DFT results

Ca2Ir3InGa4 [P-4m2]
functional: DFT-r2SCAN
mean Bader basin volume V_Bader of Ca: 13.5 Å3
mean Bader basin volume V_Bader of Ir: 26.6 Å3
mean Bader basin volume V_Bader of In: 19.7 Å3
mean Bader basin volume V_Bader of Ga: 15.8 Å3

SrPdAl4 [Cmcm]
functional: DFT-r2SCAN
mean Bader basin volume V_Bader of Sr: 18.0 Å3
mean Bader basin volume V_Bader of Pd: 32.8 Å3
mean Bader basin volume V_Bader of Al: 17.0 Å3